DFT results

Q: What does rev-vdW-DF2 on r2SCAN+rVV10 geometries give for the reaction Si-CH3 + HBr → Si-Br + CH4 of one molecule with one Si-CH3 bond in amorphous carbon-doped silicon oxide (SiCOH) with a methyl/Si molar ratio of unity (represented by Si22C22O33H66) (scissile bond of 1.85 Å chosen to give a low-energy transition structure, attacked Si center bearing 2 O and 2 C, departing C bearing 3 H and 1 Si, angled 111°, 111° and 113° from that bond) (remark: barely checked against measurements; the glass is a bond-switching model; probably about 0.2 eV too low, to judge by coupled cluster on molecules)?
A: The transition-state energy relative to the gas-phase molecule and pristine glass is 1.00 eV and the Ea (from the molecule's lowest state next to the bond) is 1.31 eV.

Q: What does r2SCAN on r2SCAN+rVV10 geometries give for the reaction Al-O + H2 → Al-H + H-O of one molecule with one Al-O bond in HfAl2O5 in non-crystalline form (lowest value found among bonds of this type) (remark: barely checked against measurements; a learned potential made the glass; probably about 0.2 eV too low, to judge by coupled cluster on molecules; the search is unsure in glasses with a metal; includes a lasting rearrangement of the glass)?
A: The transition-state energy relative to the gas-phase molecule and pristine glass is 0.83 eV.

Task: estimate the r2SCAN on r2SCAN+rVV10 geometries result for the reaction Si-H + NH3 → Si-NH2 + H2 of one molecule with one Si-H bond in amorphous hydrogenated silicon with 10 at.% hydrogen content (simulated as H12Si108) (cleaving one typical 1.5 Å bond, attacked Si center with r_Si–H = 1.50 Å and r_Si–Si = 2.33/2.35/2.48 Å, leaving H coordinated by 1 Si) (remark: barely checked against measurements; a learned potential made the glass; some cells of the glass have a lower form; probably about 0.2 eV too low, to judge by coupled cluster on molecules; the highest of 2 saddles).
Answer: transition-state energy relative to the gas-phase molecule and pristine glass 1.38 eV

Task: estimate the ωB97M-V//r2SCAN+rVV10 result for the reaction O-H* + Ni(acac)2 → O-Ni(acac)* + Hacac (first ligand exchange) on hydroxylated α-Al2O3(0001) surface (15.3 bridging OH nm⁻²) (surface cell area 1.37 nm²) (remark: r2SCAN+rVV10 missed its lab check on barriers; a spin crossing wasn't calculated).
Answer: transition state energy with respect to the isolated reactants -1.04 eV and ΔE‡_rev (adsorbed products) 0.31 eV

Q: What does rev-vdW-DF2 on r2SCAN+rVV10 geometries give for the reaction Sn-O + H2 → Sn-H + H-O of one molecule with one Sn-O bond in amorphous ZnSnO3 (mean over 2 typical bonds) (remark: barely checked against measurements; a learned potential made the glass; probably about 0.2 eV too low, to judge by coupled cluster on molecules; the search is unsure in glasses with a metal; reducing the cations instead may be far more favourable; many such bonds gave no path; the molecule may have easier ways to react; at some sites the attacked bond doesn't fully break)?
A: The transition-state energy relative to the gas-phase molecule and pristine glass is 1.81 eV.

Task: estimate the rev-vdW-DF2 on r2SCAN+rVV10 geometries result for the reaction Y-O + NH3 → Y-NH2 + H-O of one molecule with one Y-O bond in Y2Si2O7 in non-crystalline form (lowest value found among bonds of this type) (remark: barely checked against measurements; a learned potential made the glass; probably about 0.2 eV too low, to judge by coupled cluster on molecules; the search is unsure in glasses with a metal; the attacked bond doesn't fully break).
Answer: transition-state energy relative to the gas-phase molecule and pristine glass 0.15 eV

Q: What does rev-vdW-DF2//r2SCAN+rVV10 give for the reaction O-H* + TiCp(NMe2)3 → O-Ti(NMe2)3* + CpH (first ligand exchange) on hydroxylated (001) surface of anatase TiO2, bearing 4.7 terminal OH groups per square nanometre (surface cell area 1.28 nm²) (remark: r2SCAN+rVV10 missed its lab check on barriers; a barrierless path may exist; a lower path may exist)?
A: The transition state energy with respect to the isolated reactants is 0.35 eV.

Task: estimate the r2SCAN+rVV10 result for the reaction Si-O + H2 → Si-H + H-O of one molecule with one Si-O bond in amorphous SiO2 of ordinary density, built by bond switching (at one 1.6 Å bond picked as typical, with the attacked Si bonded to 4 O, and the leaving O to 2 Si at an angle of 147° to the bond) (remark: barely checked against measurements; the glass is a bond-switching model; probably about 0.2 eV too low, to judge by coupled cluster on molecules).
Answer: transition-state energy relative to the gas-phase molecule and pristine glass 2.88 eV and Ea (from the molecule's lowest state next to the bond) 2.99 eV

Q: What does HSE06-D3(BJ)//r2SCAN+rVV10 give for the etch step Cl(g) → Cl (on its neighbour Si), with none of the surface's bonds parted (the first reaction of Cl• near the Si-Si back bond of (*Si)2(*SiCl)SiCl; doped with As; As in place of a subsurface Si, two bonds from the site) on Si(100)-(2×1), with one Cl on each dimer atom (1.18 nm² cell) (remark: this method missed its lab check on barriers; a lower path may exist; another bond may react more easily; semilocal DFT tends to lower or remove radicals' barriers; the etchant has already bound at the start; the saddle may be that of another motion; without the halogen atom's spin-orbit coupling)?
A: The TS energy relative to separated reactants is -2.61 eV.

Task: estimate the r2SCAN+rVV10 result for the reaction Si-O + H2 → Si-H + H-O of one molecule with one Si-O bond in amorphous MgSiO3 (at one 1.63 Å bond picked as typical, with the attacked Si bonded to 4 O, and the leaving O to 1 Si and 2 Mg at angles of 117° and 125° to the bond) (remark: barely checked against measurements; a learned potential made the glass; other bonds change too; probably about 0.2 eV too low, to judge by coupled cluster on molecules; the search is unsure in glasses with a metal; the highest of 3 saddles; a higher saddle may lie on the way).
Answer: transition-state energy relative to the gas-phase molecule and pristine glass 2.47 eV

Q: What does rev-vdW-DF2 on r2SCAN+rVV10 geometries give for the reaction B-O + HBr → B-Br + H-O of one molecule with one B-O bond in Si28B6P4O75 glass (a borophosphosilicate with Si, B and P in the atomic proportions 14:3:2) (one representative bond, r = 1.38 Å, attacked atom B (neighbors O ×3), leaving atom O (neighbors B ×1, P ×1, bond angle 142°)) (remark: barely checked against measurements; the glass is a bond-switching model; probably about 0.2 eV too low, to judge by coupled cluster on molecules; a higher saddle may lie on the way)?
A: The transition-state energy relative to the gas-phase molecule and pristine glass is 1.57 eV and the Ea (from the molecule's lowest state next to the bond) is 1.53 eV.

Task: estimate the r2SCAN+rVV10 result for the reaction Si-O + H2 → Si-H + H-O of one molecule with one Si-O bond in BSG (Si30B8O72, B:Si = 4:15) (a single typical 1.62 Å bond between the attacked Si (bound to 4 O) and the leaving O (bound to 2 Si, bond angle 136°)) (remark: barely checked against measurements; the glass is a bond-switching model; probably about 0.2 eV too low, to judge by coupled cluster on molecules).
Answer: transition-state energy relative to the gas-phase molecule and pristine glass 2.65 eV and Ea (from the molecule's lowest state next to the bond) 2.58 eV

Q: What does r2SCAN+rVV10 give for the reaction Al-O + H2 → Al-H + H-O of one molecule with one Al-O bond in LaAlO3 in non-crystalline form (for cleavage of one typical Al–O bond of length 1.76 Å, Al center bound to 4 O, departing O bound to 2 Al and 1 La, angles at O of 113° and 125° to the bond) (remark: barely checked against measurements; a learned potential made the glass; other bonds change too; probably about 0.2 eV too low, to judge by coupled cluster on molecules; the search is unsure in glasses with a metal; the attacked bond doesn't fully break)?
A: The transition-state energy relative to the gas-phase molecule and pristine glass is 2.20 eV.

Task: estimate the rev-vdW-DF2 on r2SCAN+rVV10 geometries result for the reaction Zr-O + NH3 → Zr-NH2 + H-O of one molecule with one Zr-O bond in ZrSiO4 in non-crystalline form (attack on the Zr of one ZrO7 unit, at a 1.93 Å bond selected for a low-lying TS and product, leaving O shared by 2 Zr at an angle of 116°) (remark: barely checked against measurements; a learned potential made the glass; other bonds change too; probably about 0.2 eV too low, to judge by coupled cluster on molecules; the search is unsure in glasses with a metal; the attacked bond doesn't fully break).
Answer: transition-state energy relative to the gas-phase molecule and pristine glass 0.24 eV and Ea (from the molecule's lowest state next to the bond) 0.82 eV

Task: estimate the PBE0-D3(BJ) on r2SCAN+rVV10 geometries result for the reaction W-O + HBr → W-Br + H-O of one molecule with one W-O bond in amorphous WO3 (at one 1.69 Å bond picked as typical, with the attacked W bonded to 5 O, and the leaving O to 1 W) (remark: barely checked against measurements; a learned potential made the glass; its cells are open ones, with large voids; probably about 0.2 eV too low, to judge by coupled cluster on molecules; the search is unsure in glasses with a metal; the attacked bond doesn't fully break).
Answer: transition-state energy relative to the gas-phase molecule and pristine glass 0.70 eV and Ea (from the molecule's lowest state next to the bond) 1.22 eV

Task: estimate the r2SCAN+rVV10 result for the reaction Si-O + H2 → Si-H + H-O of one molecule with one Si-O bond in La2Si2O7 in non-crystalline form (mean value for 3 representative bonds) (remark: barely checked against measurements; a learned potential made the glass; probably about 0.2 eV too low, to judge by coupled cluster on molecules; the search is unsure in glasses with a metal; at some sites the attacked bond doesn't fully break).
Answer: transition-state energy relative to the gas-phase molecule and pristine glass 2.51 eV

Q: What does r2SCAN on r2SCAN+rVV10 geometries give for the reaction Si-O + HBr → Si-Br + H-O of one molecule with one Si-O bond in amorphous silicon oxyfluoride (SiOF) whose F atomic fraction is 7% (represented by Si36F8O68) (lowest value found among bonds of this type) (remark: barely checked against measurements; the glass is a bond-switching model; probably about 0.2 eV too low, to judge by coupled cluster on molecules)?
A: The transition-state energy relative to the gas-phase molecule and pristine glass is 1.27 eV.

Q: What does rev-vdW-DF2 on r2SCAN+rVV10 geometries give for the reaction Ta-O + CH3OH → Ta-OCH3 + H-O of one molecule with one Ta-O bond in amorphous Ta2O5 (at one 2.03 Å bond picked as typical, with the attacked Ta bonded to 6 O, and the leaving O to 3 Ta at angles of 130° and 135° to the bond) (remark: barely checked against measurements; a learned potential made the glass; other bonds change too; probably about 0.2 eV too low, to judge by coupled cluster on molecules; the search is unsure in glasses with a metal; the attacked bond doesn't fully break)?
A: The transition-state energy relative to the gas-phase molecule and pristine glass is 2.13 eV.

Task: estimate the PBE0-D3(BJ) on r2SCAN+rVV10 geometries result for the reaction Si-Si + HCl → Si-Cl + H-Si of one molecule with one Si-Si bond in amorphous SiOₓ with x = 1.5 (modelled as Si44O66) (at one 2.3 Å bond picked for a low transition state, with the attacked Si bonded to 2 O and 2 Si, and the leaving Si to 3 O and 1 Si at angles of 107°, 108° and 116° to the bond) (remark: barely checked against measurements; the glass is a bond-switching model; other bonds change too; probably about 0.2 eV too low, to judge by coupled cluster on molecules).
Answer: transition-state energy relative to the gas-phase molecule and pristine glass 0.86 eV and Ea (from the molecule's lowest state next to the bond) 1.25 eV

Q: What does rev-vdW-DF2 on r2SCAN+rVV10 geometries give for the reaction Si-N + H2S → Si-SH + H-N of one molecule with one Si-N bond in Si40O40N18C10H14 model of amorphous SiOCN with 11 at.% hydrogen (at one 1.74 Å bond picked for a low transition state, with the attacked Si bonded to 1 O, 1 N and 2 C, and the leaving N to 1 H and 2 Si at angles of 113° and 121° to the bond) (remark: barely checked against measurements; the glass is a bond-switching model; probably about 0.2 eV too low, to judge by coupled cluster on molecules; the attacked bond doesn't fully break)?
A: The transition-state energy relative to the gas-phase molecule and pristine glass is 0.34 eV and the Ea (from the molecule's lowest state next to the bond) is 0.72 eV.

Task: estimate the PBE0-D3(BJ) on r2SCAN+rVV10 geometries result for the reaction Si-H + HBr → Si-Br + H2 of one molecule with one Si-H bond in amorphous hydrogenated silicon carbonitride (a-SiCN:H) containing 21 at.% hydrogen (Si46N32C26H28 model) (at a 1.49 Å scissile bond chosen as representative, where the attacked silicon has 1 H, 1 N and 2 C ligands and the leaving hydrogen binds 1 Si) (remark: barely checked against measurements; the glass is a bond-switching model; this glass's gap and easiest reactions may be those of defects; probably about 0.2 eV too low, to judge by coupled cluster on molecules).
Answer: transition-state energy relative to the gas-phase molecule and pristine glass 1.57 eV and Ea (from the molecule's lowest state next to the bond) 0.48 eV

Q: What does PBE0-D3(BJ) on r2SCAN+rVV10 geometries give for the reaction Si-O + H2 → Si-H + H-O of one molecule with one Si-O bond in Si40O70 model of amorphous SiOₓ with x = 1.75 (for one 1.63 Å Si–O bond selected for low product energy, attacked Si coordinated by 4 O, leaving O by 2 Si, Si–O–Si angle 139°) (remark: barely checked against measurements; the glass is a bond-switching model; probably about 0.2 eV too low, to judge by coupled cluster on molecules)?
A: The transition-state energy relative to the gas-phase molecule and pristine glass is 2.25 eV and the Ea (from the molecule's lowest state next to the bond) is 2.37 eV.

Task: estimate the r2SCAN on r2SCAN+rVV10 geometries result for the reaction Sn-O + CH3OH → Sn-OCH3 + H-O of one molecule with one Sn-O bond in SnO2 in non-crystalline form (for one 1.92 Å Sn–O bond chosen for its low-energy transition state, attacked Sn coordinated by 6 O, leaving O by 2 Sn, Sn–O–Sn angle 140°) (remark: barely checked against measurements; a learned potential made the glass; other bonds change too; probably about 0.2 eV too low, to judge by coupled cluster on molecules; the search is unsure in glasses with a metal; the attacked bond doesn't fully break).
Answer: transition-state energy relative to the gas-phase molecule and pristine glass 1.66 eV

Q: What does r2SCAN+rVV10 give for the reaction Si-O + NH3 → Si-NH2 + H-O of one molecule with one Si-O bond in amorphous CaMgSi2O6 (lowest found in a search over such bonds) (remark: barely checked against measurements; a learned potential made the glass; probably about 0.2 eV too low, to judge by coupled cluster on molecules; the search is unsure in glasses with a metal)?
A: The transition-state energy relative to the gas-phase molecule and pristine glass is 1.05 eV.